{"formula": "TiHf2S4Se2", "sg": "Cm, monoclinic", "xc": "r2SCAN+D3(BJ)", "average volume per atom [A^3/atom]": 22.2}
{"formula": "Pb8Ru", "sg": "P-62m, hexagonal", "xc": "MACE-MPA-0 (machine-learned potential)", "average volume per atom [A^3/atom]": 29.1}
{"formula": "CdNb2O6", "sg": "Amm2", "xc": "PET-OMAD-S+D3(BJ) (machine-learned potential)", "average volume per atom [A^3/atom]": 18.9}
{"formula": "YAgSe2", "sg": "P3m1", "xc": "DFT (PBEsol)", "average volume per atom [A^3/atom]": 25.2}